Computed values

The (10-10) face of rhombohedral MgSc2Hf intermetallic [No. 166] (slab thickness = 9.2 Å) was studied in DFT-HSE06 (remark: doubtful: it includes the strain energy of another functional's geometry), where its surface energy per unit area equals 1.4 J/m2. Within PET-MAD-S 1.6 (machine-learned potential), the (110) face of orthorhombic calcium scandium hafnium nitride (CaScHf2N4) [No. 74] (slab thickness = 9.1 Å) is found to have a surface energy per unit area of 1.3 J/m2. The (100) face of tetragonal ZnAl intermetallic [No. 129] (slab thickness = 4.2 Å) was studied in DFT (LDA) (remark: doubtful: it includes the strain energy of another functional's geometry), where its surface energy per unit area equals 1.2 J/m2. The (110) face of tetragonal V2Mo intermetallic [No. 139] (slab thickness = 12.8 Å) was studied in DFT-r2SCAN, where its surface energy per unit area equals 2.7 J/m2. The (110) face of tetragonal Sr3BeN2O [No. 123] (slab thickness = 7.9 Å) was studied in HISS (remark: doubtful: it includes the strain energy of another functional's geometry), where its surface energy per unit area equals 0.6 J/m2. The (11-20) face of trigonal Ga3N2P [No. 156] (slab thickness = 10.2 Å) was studied in HSE12 (remark: doubtful: it includes the strain energy of another functional's geometry), where its surface energy per unit area equals 0.6 J/m2. The (010) surface of Li2Ba2ZrS5 [C2/m] (4.0 Å film) was studied in DFT-PBEsol, where its surface energy per unit area equals 0.5 J/m2. Within vdW-DF, the (101) face of tetragonal CrIr intermetallic [No. 123] (slab thickness = 6.4 Å) (remark: doubtful: it includes the strain energy of another functional's geometry) is found to have a surface energy per unit area of 2.3 J/m2.